crystal	symmetry	functional	interband ε_2 at 3 eV	interband ε_2 at 5 eV
HfTiSnC	P-3m1, trigonal	r2SCAN meta-GGA	15	14